Relaxed structures from a DFT study of an In vacancy near the interface of Al2O3 on In-terminated InP(001)

They can include metastable forms and reference structures, such as a clean host or a free molecule. Learned potentials proposed many of the starting structures, and made any amorphous part.

A periodic cell (Al58H2In55O98P48, charge +2, net moment 1 μB), relaxed in r2SCAN:
261
Lattice="11.8136 0 0 0 11.8136 0 0.3338 0.4991 31.6408" pbc="T T T"
In 0.52 0.151 0.051
In 8.986 3.041 0.118
O 7.877 10.867 0.108
In 2.752 3.299 0.196
In 11.509 6.287 0.155
In 6.053 0.066 0.407
In 8.912 9.237 0.865
In 2.934 9.089 0.994
P 4.512 4.759 1.552
P 7.406 1.796 1.702
P 10.276 4.651 1.691
P 1.555 1.722 1.835
P 7.306 7.496 1.765
P 10.633 10.793 1.842
P 1.345 7.419 1.854
P 4.547 10.653 2.034
In 8.965 0.328 3.192
In 11.819 3.217 3.17
In 5.896 3.297 3.151
In 3.063 6.085 3.215
In 8.848 6.111 3.244
In 11.842 9.129 3.305
In 2.984 0.335 3.394
In 5.977 9.012 3.356
P 10.352 1.819 4.738
P 1.529 4.648 4.682
P 10.329 7.625 4.726
P 7.489 10.602 4.68
P 4.553 1.79 4.764
P 7.365 4.685 4.755
P 4.404 7.624 4.778
P 1.524 10.584 4.8
In 6.042 0.246 6.225
In 11.827 0.318 6.199
In 2.989 3.199 6.203
In 11.86 6.149 6.159
In 5.94 6.197 6.242
In 8.9 9.151 6.234
In 8.873 3.231 6.251
In 2.984 9.127 6.281
P 7.48 1.721 7.744
P 1.504 1.759 7.693
P 4.446 4.694 7.654
P 10.373 4.722 7.676
P 1.459 7.647 7.686
P 7.395 7.711 7.729
P 4.493 10.617 7.699
P 10.395 10.626 7.671
In 5.99 3.26 9.118
In 2.875 6.065 9.119
In 2.978 0.263 9.153
In 11.717 3.118 9.187
In 8.906 6.204 9.154
In 5.789 9.034 9.227
In 11.817 9.155 9.19
P 10.156 1.554 10.429
P 4.393 1.883 10.567
P 1.354 4.698 10.614
P 7.45 4.712 10.625
P 4.377 7.437 10.607
P 1.511 10.609 10.648
P 10.31 7.712 10.672
P 6.675 10.253 11.344
In 11.695 0.246 12.016
In 9.04 3.225 11.996
In 2.989 9.03 12.011
In 6.026 0.772 12.093
In 2.906 3.317 12.065
In 5.969 6.121 12.155
In 11.821 6.234 12.156
In 8.796 9.04 12.253
P 5.041 10.31 12.937
P 1.399 1.798 13.457
P 7.559 1.956 13.643
P 4.431 4.673 13.589
P 10.433 4.657 13.618
P 1.526 7.699 13.625
P 10.3 10.58 13.601
P 7.521 7.426 13.731
In 2.837 0.498 15.01
In 6.075 9.113 14.958
In 8.904 0.315 15.089
In 5.925 3.268 15.108
In 2.976 6.151 15.064
In 11.727 9.05 15.102
In 11.837 3.204 15.182
In 8.994 5.991 15.253
P 1.408 10.735 16.348
P 4.659 1.452 16.401
P 4.607 7.618 16.42
P 7.272 10.772 16.465
P 1.569 4.7 16.595
P 10.405 1.66 16.668
P 7.415 4.567 16.714
P 10.509 7.459 16.75
In 2.99 9.142 17.465
In 8.827 9.129 17.562
In 3.047 2.929 17.667
In 6.306 6.461 17.981
In 0.311 0.432 18.205
In 8.843 2.977 18.226
O 1.486 7.98 18.337
In 6.062 0.294 18.513
In 0.51 6.171 18.499
O 7.286 8.134 18.6
O 1.5 2.026 18.773
O 4.444 3.307 19.131
O 7.777 1.379 19.155
H 9.633 4.08 19.293
O 2.645 10.174 19.298
O 8.592 10.261 19.36
O 4.299 0.677 19.729
O 3.329 5.973 19.651
Al 1.283 9.01 19.742
O 5.609 10.248 19.812
O 0.675 4.582 19.912
Al 7.123 9.297 19.942
Al 4.562 4.814 19.99
O 6.029 5.831 19.964
O 11.382 9.335 19.97
O 11.52 11.781 20.116
Al 1.09 2.902 20.244
Al 10.07 10.662 20.339
Al 3.943 10.848 20.332
O 11.707 6.934 20.612
Al 4.355 2.217 20.747
Al 7.929 1.404 20.976
O 11.369 2.46 20.994
O 6.218 2.16 21.116
Al 3.041 6.791 21.137
O 2.236 8.319 21.077
O 2.571 2.913 21.215
O 9.493 0.442 21.343
Al 0.4 5.481 21.403
O 7.117 8.227 21.389
Al 6.157 6.708 21.546
Al 10.925 8.326 21.489
O 4.716 3.999 21.571
O 9.525 9.533 21.599
O 8.493 3.05 21.692
Al 11.332 0.805 21.831
O 3.146 10.627 21.979
Al 10.218 3.25 22.132
Al 6.653 3.661 22.125
O 2.068 5.63 22.125
O 4.492 6.89 22.13
O 7.259 11.932 22.139
O 4.235 1.136 22.328
O 10.876 4.878 22.401
O 1.209 0.893 22.549
Al 3.022 4.057 22.589
O 6.871 5.426 22.55
O 9.826 7.373 22.623
Al 2.123 9.234 22.617
Al 8.434 8.557 22.687
O 0.303 9.05 22.66
Al 5.906 1.043 22.822
Al 8.906 11.508 23.026
Al 2.814 12.102 23.006
O 10.801 11.453 23.221
O 10.931 2.268 23.429
O 6.44 2.658 23.569
Al 10.192 6.013 23.653
O 1.564 3.71 23.757
O 2.841 8.083 23.78
O 4.107 4.724 23.866
O 8.505 9.97 23.865
Al 1.001 2.022 23.962
Al 3.773 6.542 23.977
O 7.568 7.693 24.023
Al 11.734 10.208 23.976
O 8.758 1.113 24.159
O 1.754 10.323 24.223
Al 7.164 6.008 24.252
O 8.874 5.182 24.444
O 2.751 1.213 24.543
O 6.087 0.421 24.59
O 11.672 6.348 24.592
Al 7.256 1.735 24.813
Al 1.132 5.088 24.87
O 5.278 6.829 24.852
Al 10.233 1.627 25.098
Al 2.367 8.962 25.248
Al 8.135 8.946 25.298
O 12.02 1.419 25.414
Al 4.987 4.524 25.385
O 6.725 4.743 25.419
O 2.572 5.936 25.383
O 10.959 9.553 25.411
O 6.328 9.558 25.587
O 9.406 7.581 25.756
Al 8.459 4.123 25.897
Al 11.327 7.755 25.872
O 10.156 3.309 25.972
Al 5.378 8.153 26.046
Al 3.654 1.374 26.063
O 4.571 2.94 26.135
Al 6.042 11.23 26.06
O 7.763 2.494 26.263
O 1.211 8.306 26.381
O 3.701 8.735 26.359
O 9.691 0.461 26.491
O 1.002 4.266 26.454
O 4.529 11.794 26.753
O 8.557 9.716 26.907
Al 10.234 10.513 26.884
Al 0.718 0.966 26.997
O 4.468 5.306 27.008
Al 2.588 5.072 27.142
Al 11.369 3.584 27.239
O 11.064 6.525 27.196
Al 9.299 6.637 27.239
O 6.537 7.448 27.246
O 12.033 11.163 27.236
O 2.358 1.428 27.311
O 8.618 5.039 27.439
O 6.901 12.077 27.41
Al 8.388 1.281 27.593
Al 2.572 8.073 27.745
Al 4.788 3.63 27.895
O 11.516 1.991 28.053
O 1.905 6.412 28.109
Al 5.529 6.315 28.259
Al 7.642 8.85 28.264
O 3.044 3.781 28.381
O 10.788 9.419 28.425
O 4.133 7.536 28.541
Al 5.354 12.153 28.527
O 4.863 2.062 28.632
O 6.136 4.615 28.646
Al 12.064 6.128 28.551
O 6.081 9.683 28.645
O 8.824 7.466 28.668
O 8.563 2.67 28.777
O 11.642 4.427 28.823
Al 0.39 10.357 28.768
Al 3.045 1.909 28.935
Al 7.866 4.248 28.902
O 1.981 9.513 28.856
O 9.19 12.111 29.035
O 3.659 11.939 29.344
Al 10.634 1.216 29.414
Al 5.153 8.547 29.571
Al 10.002 8.389 29.679
O 11.467 7.111 29.806
O 8.465 9.532 29.793
O 6.101 7.084 29.93
O 11.783 11.711 29.895
Al 3 10.492 29.969
Al 8.015 11.202 29.987
O 6.42 12.028 30.015
O 1.744 2.163 30.171
Al 0.553 3.494 30.166
O 8.114 4.835 30.612
O 10.909 2.472 30.734
O 4.152 9.365 30.72
H 4.327 3.001 30.902
O 1.263 4.737 31.205
O 10.365 8.421 31.442
O 2.099 10.834 31.438
In 6.792 6.208 31.632

A periodic cell (Al58H2In55O98P48, charge +2, net moment 1 μB), relaxed in r2SCAN:
261
Lattice="11.8136 0 0 0 11.8136 0 0.3338 0.4991 31.6408" pbc="T T T"
In 0.499 0.154 0.053
In 8.968 3.059 0.133
O 7.855 10.863 0.121
In 2.733 3.307 0.2
In 11.5 6.289 0.158
In 6.028 0.055 0.424
In 8.892 9.23 0.874
In 2.913 9.09 0.986
P 4.497 4.755 1.541
P 7.394 1.787 1.692
P 10.273 4.651 1.698
P 1.537 1.719 1.83
P 1.339 7.411 1.849
P 7.294 7.483 1.767
P 10.624 10.787 1.832
P 4.521 10.641 2.046
In 5.882 3.284 3.129
In 8.947 0.313 3.181
In 11.804 3.201 3.178
In 3.05 6.074 3.208
In 8.836 6.1 3.253
In 11.836 9.127 3.293
In 2.951 0.331 3.403
In 5.96 8.993 3.359
P 4.548 1.778 4.74
P 10.362 1.766 4.736
P 1.541 4.617 4.678
P 7.377 4.625 4.738
P 10.349 7.607 4.714
P 7.498 10.566 4.662
P 4.412 7.573 4.779
P 1.51 10.558 4.81
In 11.875 6.13 6.137
In 6.041 0.238 6.179
In 11.762 0.229 6.241
In 3.003 3.179 6.204
In 8.86 3.155 6.244
In 5.943 6.118 6.222
In 8.942 9.152 6.23
In 2.984 9.094 6.262
P 1.534 1.68 7.649
P 10.397 4.666 7.629
P 7.45 7.614 7.641
P 4.515 10.582 7.643
P 7.514 1.606 7.744
P 4.489 4.625 7.691
P 1.491 7.599 7.679
P 10.268 10.661 7.782
In 3.016 0.215 9.131
In 6.004 3.126 9.149
In 11.872 3.182 9.086
In 2.994 6.119 9.144
In 8.946 6.153 9.113
In 5.979 9.096 9.105
In 11.785 9.121 9.133
P 4.481 1.698 10.615
P 10.467 1.737 10.646
P 1.517 4.648 10.615
P 7.476 4.661 10.572
P 4.513 7.58 10.579
P 10.413 7.579 10.645
P 1.529 10.532 10.583
P 7.452 10.544 10.595
In 2.982 9.017 12.021
In 6.024 0.271 12.063
In 2.99 3.172 12.08
In 8.937 3.207 12.072
In 6.02 6.132 12.06
In 11.883 6.098 12.145
In 8.918 9.073 12.078
In 11.881 11.981 12.097
P 4.504 10.496 13.407
P 7.485 1.752 13.543
P 4.549 4.624 13.499
P 1.502 1.725 13.562
P 10.424 4.61 13.634
P 1.537 7.611 13.604
P 7.457 7.594 13.592
P 10.325 10.579 13.556
In 3.047 11.979 14.866
In 3.121 6.116 14.957
In 11.714 9.027 15.032
In 5.967 9.146 14.992
In 8.96 0.334 15.1
In 5.992 3.182 15.055
In 8.949 6.096 15.118
In 11.725 3.002 15.189
P 1.821 4.395 16.345
P 1.402 10.668 16.322
P 4.769 1.326 16.35
P 7.277 10.769 16.446
P 4.574 7.574 16.512
P 7.488 4.559 16.615
P 10.453 7.52 16.624
P 10.507 1.452 16.768
In 2.877 9.079 17.555
In 8.854 9.151 17.587
In 3.161 2.625 17.666
In 6.403 6.423 17.932
In 8.946 2.905 18.135
In 1.57 5.691 18.389
O 1.401 7.746 18.355
In 6.102 0.3 18.488
O 7.304 8.126 18.606
In 0.958 11.739 18.617
O 1.558 1.921 18.847
O 4.409 3.341 19.145
O 7.771 1.403 19.159
O 2.648 10.395 19.189
H 9.546 4.032 19.297
O 8.543 10.287 19.385
O 4.33 0.738 19.731
O 3.295 5.978 19.671
O 5.583 10.256 19.795
O 0.72 4.582 19.939
O 6.002 5.881 19.943
Al 0.799 8.335 19.87
O 11.128 9.244 19.932
Al 7.087 9.307 19.924
Al 4.59 4.822 19.999
Al 1.103 2.864 20.27
Al 3.947 10.902 20.303
O 11.586 11.671 20.292
Al 10.01 10.714 20.361
Al 4.368 2.249 20.772
O 11.773 7.072 20.841
Al 7.923 1.444 20.969
O 11.371 2.469 20.999
O 2.229 8.362 20.972
O 6.218 2.21 21.136
O 2.578 2.924 21.247
Al 3.049 6.847 21.193
O 9.494 0.498 21.337
Al 0.397 5.504 21.413
O 7.093 8.268 21.398
Al 6.167 6.731 21.535
O 4.707 4.046 21.584
Al 10.78 8.426 21.627
O 8.486 3.086 21.714
O 9.446 9.679 21.716
Al 11.326 0.822 21.878
O 3.14 10.666 21.946
Al 10.213 3.271 22.124
O 2.077 5.656 22.118
O 4.508 6.922 22.117
O 7.253 11.963 22.133
Al 6.684 3.687 22.15
O 4.238 1.155 22.342
O 10.838 4.925 22.366
Al 2.09 9.294 22.535
O 1.208 0.923 22.575
Al 3.019 4.079 22.604
O 6.871 5.461 22.554
O 0.269 9.156 22.636
O 9.72 7.432 22.661
Al 8.327 8.636 22.745
Al 5.908 1.069 22.834
Al 8.888 11.519 23.028
Al 2.812 12.122 23.021
O 10.772 11.517 23.287
O 10.931 2.309 23.431
O 6.426 2.69 23.59
Al 10.152 6.044 23.645
O 2.791 8.102 23.703
O 1.544 3.754 23.755
O 4.089 4.752 23.882
O 8.434 10.026 23.933
Al 1.005 2.058 23.98
Al 3.738 6.566 24.009
Al 11.739 10.282 24.004
O 8.741 1.15 24.149
O 7.509 7.737 24.064
O 1.764 10.369 24.195
Al 7.129 6.044 24.269
O 8.847 5.217 24.448
O 6.079 0.444 24.596
O 2.746 1.252 24.552
O 11.64 6.382 24.567
Al 7.247 1.758 24.827
Al 1.101 5.126 24.874
O 5.246 6.865 24.857
Al 10.221 1.644 25.088
Al 2.348 8.977 25.195
Al 8.098 8.976 25.347
O 12.011 1.448 25.42
Al 4.978 4.521 25.39
O 6.707 4.771 25.426
O 2.537 5.986 25.374
O 10.942 9.585 25.406
O 6.301 9.586 25.623
O 9.384 7.615 25.765
Al 8.447 4.147 25.9
Al 11.302 7.791 25.868
O 10.144 3.336 25.961
Al 3.638 1.391 26.08
O 4.563 2.949 26.141
Al 5.357 8.177 26.063
Al 6.024 11.26 26.071
O 7.749 2.523 26.272
O 1.193 8.334 26.34
O 3.672 8.761 26.312
O 0.987 4.295 26.45
O 9.672 0.485 26.486
O 4.51 11.812 26.763
O 8.544 9.743 26.937
Al 10.216 10.541 26.892
Al 0.7 0.992 27.007
O 4.447 5.319 26.996
Al 2.572 5.095 27.148
Al 11.35 3.607 27.237
O 11.054 6.551 27.186
Al 9.286 6.66 27.244
O 6.54 7.459 27.237
O 12.013 11.187 27.231
O 2.34 1.449 27.322
O 8.612 5.06 27.441
O 6.882 12.107 27.415
Al 8.375 1.301 27.598
Al 2.554 8.108 27.711
Al 4.771 3.648 27.899
O 11.492 2.016 28.051
O 1.891 6.447 28.093
Al 5.524 6.329 28.245
Al 7.639 8.867 28.288
O 3.028 3.805 28.38
O 10.781 9.434 28.423
Al 12.052 6.153 28.546
O 4.132 7.571 28.486
Al 5.342 12.177 28.543
O 4.845 2.082 28.638
O 6.128 4.629 28.628
O 8.817 7.481 28.679
O 6.078 9.692 28.658
O 8.565 2.688 28.776
O 11.634 4.452 28.817
O 1.969 9.538 28.828
Al 0.376 10.381 28.765
Al 3.028 1.928 28.949
Al 7.858 4.263 28.904
O 9.174 12.124 29.036
Al 10.61 1.244 29.417
O 3.647 11.958 29.354
Al 5.133 8.555 29.562
Al 10.002 8.404 29.688
O 11.461 7.13 29.805
O 8.464 9.547 29.807
O 6.066 7.084 29.922
O 11.765 11.736 29.885
Al 2.984 10.504 29.961
Al 8.005 11.216 30.001
O 6.409 12.043 30.022
O 1.718 2.18 30.167
Al 0.532 3.513 30.168
O 8.097 4.847 30.61
O 10.887 2.497 30.732
O 4.125 9.364 30.706
H 4.29 3.008 30.881
O 1.25 4.756 31.2
O 10.36 8.428 31.448
O 2.072 10.832 31.424
In 6.773 6.217 31.63

A periodic cell (Al58H2In55O98P48, charge +2, net moment 1 μB), relaxed in r2SCAN:
261
Lattice="11.8136 0 0 0 11.8136 0 0.3338 0.4991 31.6408" pbc="T T T"
In 6.456 5.731 0.004
In 0.533 0.169 0.064
In 8.998 3.085 0.141
O 7.893 10.88 0.13
In 2.769 3.331 0.212
In 11.519 6.318 0.168
In 6.064 0.068 0.438
In 8.933 9.253 0.897
In 2.938 9.11 1.003
P 4.537 4.77 1.571
P 7.424 1.812 1.7
P 10.296 4.687 1.716
P 1.601 1.728 1.843
P 7.332 7.503 1.781
P 10.67 10.805 1.848
P 1.364 7.432 1.869
P 4.556 10.656 2.058
In 0.056 3.243 3.147
In 8.988 0.34 3.16
In 5.93 3.306 3.154
In 3.094 6.106 3.217
In 8.87 6.14 3.284
In 0.071 9.156 3.317
In 3.019 0.356 3.434
In 5.99 9.004 3.364
P 10.404 1.813 4.696
P 1.582 4.652 4.689
P 7.531 10.604 4.66
P 4.634 1.786 4.8
P 7.407 4.665 4.784
P 4.442 7.611 4.812
P 10.37 7.678 4.764
P 1.568 10.588 4.851
In 0.117 6.188 6.125
In 6.099 0.213 6.218
In 11.857 0.342 6.174
In 3.064 3.222 6.193
In 8.969 3.229 6.2
In 8.921 9.198 6.243
In 5.963 6.162 6.253
In 3.049 9.126 6.312
P 10.443 4.728 7.625
P 1.589 1.729 7.653
P 4.533 4.638 7.726
P 1.486 7.668 7.711
P 7.466 7.685 7.711
P 7.695 1.607 7.793
P 4.61 10.595 7.756
P 10.282 10.842 7.79
In 3.01 0.215 9.128
P 8.922 0.252 9.145
In 11.861 3.18 9.051
In 2.965 6.109 9.128
In 8.949 6.154 9.1
In 6.046 3.134 9.171
In 11.779 9.164 9.163
In 5.993 9.058 9.271
P 10.282 1.595 10.363
P 4.472 1.704 10.602
P 1.461 4.645 10.602
P 7.473 4.689 10.58
P 4.45 7.55 10.632
P 10.362 7.618 10.632
P 1.509 10.57 10.596
In 8.904 3.145 11.992
In 2.895 8.989 12.03
In 11.757 11.983 12.026
In 2.921 3.171 12.078
In 5.95 6.082 12.086
In 11.829 6.088 12.146
In 8.822 8.951 12.139
In 5.752 0.378 12.307
P 1.395 1.702 13.505
P 7.47 1.728 13.534
P 4.481 4.585 13.516
P 4.399 10.437 13.47
P 10.212 10.571 13.495
P 10.353 4.564 13.578
P 7.357 7.541 13.63
P 1.46 7.598 13.615
In 2.911 11.977 14.884
In 3.059 6.103 14.962
In 11.588 8.976 15.033
In 5.928 9.138 15.049
In 8.912 0.306 15.123
In 5.915 3.145 15.077
In 8.926 6.067 15.129
In 11.676 3.012 15.174
P 4.689 1.277 16.346
P 1.775 4.378 16.348
P 1.302 10.622 16.322
P 4.527 7.545 16.517
P 7.288 10.717 16.476
P 7.444 4.516 16.604
P 10.479 1.442 16.747
P 10.464 7.405 16.663
In 2.833 9.063 17.54
In 8.847 9.074 17.564
In 3.128 2.624 17.657
In 6.367 6.386 17.928
In 8.911 2.873 18.129
In 1.516 5.679 18.387
O 1.388 7.732 18.369
In 6.082 12.073 18.469
O 7.275 8.083 18.595
In 0.94 11.72 18.622
O 1.535 1.903 18.846
O 4.389 3.317 19.139
O 7.747 1.37 19.156
O 2.637 10.386 19.17
H 9.519 4.008 19.278
O 8.536 10.233 19.378
O 4.328 0.711 19.734
O 3.265 5.952 19.667
O 5.567 10.219 19.787
O 0.698 4.561 19.946
O 5.978 5.852 19.941
Al 0.789 8.316 19.883
O 11.12 9.223 19.943
Al 7.076 9.271 19.91
Al 4.562 4.798 19.998
Al 1.087 2.843 20.274
Al 3.937 10.877 20.296
O 11.567 11.65 20.29
Al 9.99 10.684 20.358
Al 4.358 2.225 20.77
O 11.768 7.053 20.853
Al 7.906 1.421 20.967
O 11.357 2.446 21.005
O 2.224 8.348 20.975
O 6.207 2.196 21.136
O 2.564 2.903 21.248
Al 3.036 6.826 21.188
O 9.478 0.474 21.335
Al 0.388 5.483 21.423
O 7.086 8.241 21.394
Al 6.154 6.707 21.53
O 4.689 4.025 21.583
Al 10.771 8.409 21.636
O 8.476 3.065 21.712
O 9.438 9.66 21.724
Al 11.314 0.798 21.876
O 3.127 10.651 21.94
Al 10.201 3.252 22.131
Al 6.675 3.668 22.149
O 2.069 5.637 22.123
O 4.495 6.902 22.114
O 7.24 11.948 22.141
O 4.229 1.14 22.347
O 10.828 4.906 22.373
Al 2.086 9.277 22.539
O 1.195 0.905 22.579
Al 3.012 4.059 22.606
O 6.862 5.443 22.554
O 0.264 9.139 22.643
O 9.712 7.414 22.669
Al 8.316 8.618 22.747
Al 5.897 1.055 22.843
Al 8.878 11.504 23.031
Al 2.802 12.104 23.023
O 10.763 11.501 23.286
O 10.921 2.299 23.441
O 6.42 2.676 23.592
Al 10.147 6.028 23.652
O 2.788 8.089 23.708
O 1.538 3.738 23.76
O 4.084 4.737 23.884
O 8.425 10.011 23.935
Al 0.994 2.043 23.981
Al 3.732 6.551 24.007
Al 11.735 10.27 24.007
O 7.502 7.722 24.071
O 8.736 1.135 24.155
O 1.762 10.356 24.197
Al 7.124 6.028 24.269
O 8.841 5.202 24.453
O 6.074 0.434 24.607
O 2.741 1.235 24.556
O 11.636 6.368 24.574
Al 7.243 1.748 24.831
Al 1.098 5.111 24.878
O 5.239 6.85 24.859
Al 10.215 1.636 25.097
Al 2.346 8.964 25.2
O 12.006 1.436 25.425
Al 4.971 4.516 25.395
O 6.702 4.76 25.432
O 2.534 5.971 25.378
Al 8.096 8.965 25.351
O 10.941 9.577 25.412
O 6.299 9.576 25.629
O 9.381 7.605 25.77
Al 8.442 4.139 25.91
Al 11.299 7.78 25.873
O 10.141 3.329 25.975
Al 3.638 1.38 26.082
O 4.559 2.942 26.148
Al 5.356 8.164 26.063
Al 6.026 11.25 26.084
O 7.748 2.513 26.276
O 1.191 8.325 26.347
O 3.67 8.747 26.319
O 9.671 0.478 26.495
O 0.984 4.286 26.457
O 4.513 11.807 26.774
O 8.544 9.737 26.94
Al 10.217 10.535 26.898
Al 0.7 0.985 27.012
O 4.444 5.314 27.005
Al 11.35 3.601 27.249
Al 2.569 5.087 27.153
O 11.05 6.546 27.196
O 6.534 7.452 27.245
O 12.014 11.181 27.24
O 2.342 1.438 27.328
Al 9.281 6.657 27.253
O 8.606 5.057 27.449
O 6.887 12.098 27.429
Al 8.379 1.298 27.608
Al 2.554 8.101 27.72
Al 4.771 3.641 27.907
O 11.497 2.01 28.061
O 1.889 6.44 28.099
Al 5.52 6.325 28.257
Al 7.635 8.868 28.294
O 3.026 3.795 28.384
O 10.781 9.434 28.432
O 4.128 7.564 28.504
O 4.849 2.076 28.648
O 6.124 4.627 28.641
Al 12.051 6.15 28.555
Al 5.349 12.169 28.555
O 8.815 7.482 28.687
O 6.071 9.691 28.66
O 8.556 2.688 28.784
O 11.643 4.446 28.829
O 1.97 9.532 28.841
Al 0.378 10.38 28.776
Al 7.855 4.263 28.915
Al 3.033 1.919 28.951
O 9.188 12.129 29.047
Al 10.628 1.242 29.433
O 3.654 11.95 29.363
Al 5.134 8.552 29.571
Al 9.999 8.408 29.695
O 11.455 7.123 29.815
O 8.46 9.549 29.812
O 6.07 7.085 29.934
O 11.78 11.734 29.902
Al 2.988 10.498 29.971
Al 8.023 11.221 30.012
O 6.422 12.038 30.039
O 1.732 2.176 30.18
Al 0.556 3.519 30.181
O 8.109 4.856 30.619
O 10.906 2.504 30.745
O 4.131 9.361 30.72
H 4.319 3.064 30.867
O 1.272 4.759 31.216
O 10.383 8.457 31.449
O 2.088 10.836 31.439
